{"formula": "decomposition SiI₂* → SiI* + I* over Ni-terminated δ-Ni₂Si(100), indexed with b < a < c", "xc": "RPBE//rev-vdW-DF2", "remark": "a bond is so stretched that an adsorbate may be little more than its pieces; the saddle has no imaginary mode on a rigid slab; the top lies below the separated reactants or products", "E_TS − E_IS, with the adsorbed reactant as initial state [eV]": -0.02}
{"formula": "bare Mo(110) versus amorphous SiO2 with 4.1 OH per nm²", "case": "initial uptake of Mo(CO)6 after the inhibitor ethanol (100 Pa; a layer with a one-molecule gap in each cell wherever it stays), precursor at 10 Pa", "xc": "transition-state theory on optB88-vdW//r2SCAN+rVV10 (no better than guessing on published processes)", "remark": "r2SCAN+rVV10 missed its lab check on sticking probabilities; first steps on ideal surfaces, not a film's selectivity; one patch of a glass that a learned potential made; the slab has a lower form; this approach missed its lab check on selectivity; uptake on Mo(110) is rough", "log10 of the Mo(110)/SiO₂ uptake rate ratio at 150 °C": 7.1, "log10 of the Mo(110)/SiO₂ uptake rate ratio at 250 °C": 6.6, "log10 of the Mo(110)/SiO₂ uptake rate ratio at 350 °C": 6.2}
{"formula": "amorphous indium gallium zinc oxide with an atomic ratio of In:Ga:Zn = 10:1:1", "case": "In atom (bonded to 5 O; 2.53 Å from the defect) at interstitial H (charge -1; as a hydroxyl; nearest metals In at 2.4 Å, In at 2.5 Å, In at 2.5 Å, In at 2.6 Å and In at 3.1 Å)", "xc": "HSE06 on r2SCAN geometries", "remark": "such values missed their lab check, which had only other elements; a learned potential made the glass; it may ionize in a larger cell; metals trap two of the electrons, and in HSE06 such forms are almost never as stable as charge +1; includes a lasting rearrangement of the glass", "¹¹⁵In C_Q [MHz]": 346}
{"formula": "product complex of the vapor-phase ligand redistribution HfCl₄ + Si₂H₆ → HfHCl₃ + SiH₃SiH₂Cl", "case": "S = 0", "xc": "ωB97M-V//ωB97X-D3(BJ)", "remark": "not checked against measurements", "ΔH_298 with respect to the isolated reactants [kJ mol⁻¹]": 84.5}